Simulation summary

Compound, Space group, Theory, Result
Ca2BiBr, C2/c, DFT (r2SCAN), volume 32.8 Å³/atom
orthorhombic CaCrB4, #65, DFT (r2SCAN), magnetic moment 0.00 μB/atom